crystal & case & functional & remark & base-10 log of the elementary-step rate constant, in s⁻¹, from the adsorbed initial state at 300 °C & base-10 log of the elementary-step rate constant, in s⁻¹, from the adsorbed initial state at 400 °C \\
\hline
hydroxylated α-cristobalite SiO2(101) (single silanols, 4.9 OH/nm²) & reaction O-Ti(C5H5)(NMe2)2* + H2O → O-Ti(C5H5)(NMe2)(OH)* + HNMe2 (co-reactant's ligand exchange; following O-H* + TiCp(NMe2)3 → O-Ti(C5H5)(NMe2)2* + HNMe2; the grafted Ti is bonded to one O of the surface), 1.63 nm² surface cell & transition-state theory on HSE06-D3(BJ)//r2SCAN+rVV10 with a ωB97M-V cluster correction & r2SCAN+rVV10 missed its lab check on barriers; a higher saddle may lie on the way; a lower path may exist & 4.6 & 5.8 \\